RPBE ΔSCF on r2SCAN+rVV10 geometries gives a surface Ti atom (bonded to H and 8 Si; 0.1 Å below the adsorbate-free surface's top heavy atom) beside reacted HCl (split into Cl (on Ti) and H (on Si and Ti)) on bare C54-TiSi2(001) (coverage 0.64 per nm²) (remark: its lab check passed, but had no case like this; the thin slab distorts; the surface is metastable, as it has a lower form; includes a rearrangement of the slab; its calibration, in a metal, may not carry over; other products may be lower) a Ti 2p3/2 core-level binding energy (CLBE, Fermi-level reference, aligned to one measured peak) of 453.85 eV.
r2SCAN ΔSCF on r2SCAN+rVV10 geometries predicts that a surface Ti atom (bonded to 5 N and H, and to C of the adsorbate; 0.1 Å below the adsorbate-free surface's top heavy atom) beside intact adsorbed (benzene)(1,3-cyclohexadiene)ruthenium on clean TiN(100) (coverage 0.86 × 10¹⁴ cm⁻²) (remark: its lab check passed, but had no case like this; partly dissociated, with a bond stretched by over 18%; its calibration, in a metal, may not carry over) has a Ti 2p3/2 core-level binding energy (CLBE, Fermi-level reference, aligned to one measured peak) of 454.94 eV.
LAK ΔSCF on r2SCAN geometries predicts that a Ti atom (bonded to 4 N at 2.02 to 2.20 Å and 2 O at 2.07 to 2.23 Å; 2.2 Å from the defect's centre; in the electrode's outer plane) at an N vacancy (in the electrode's outer plane) in a stack of amorphous HfO₂ sandwiched between TiN(001) electrodes with 5.2 additional O atoms/nm² (remark: atoms' shifts narrowly missed their lab check; one small model of the interface; the stack has a lower, rebuilt form; atoms move off their sites) has a Ti 2p3/2 core-electron binding energy (CEBE) from the Fermi level, with one-line calibration to experiment of 455.91 eV and a shift in the titanium 2p binding energy from its average in the interior of the electrode in the structure without the defect of 0.98 eV.